First-principles data

adsorbate-free W(110), surface W atom (bonded to 10 W, and to O of the adsorbate; 0.3 Å above the adsorbate-free surface's top heavy atom) beside the adsorbed product of the step MoOCl4 → MoOCl3* + Cl*, adsorption density 0.88 nm⁻²
functional: r2SCAN ΔSCF on r2SCAN+rVV10 geometries
remark: its lab check passed, but had no case like this; not fully relaxed in its magnetic state; the product may have lower forms
W 4f7/2 binding energy (referenced to the Fermi level, calibrated to one measured line): 31.76 eV
W 4f7/2 CLS relative to the substrate component: 0.37 eV
initial-state component of the W 4f7/2 binding energy shift with respect to the substrate line: 0.47 eV
final-state relaxation term in BE(W 4f7/2) − BE(substrate W 4f7/2): -0.10 eV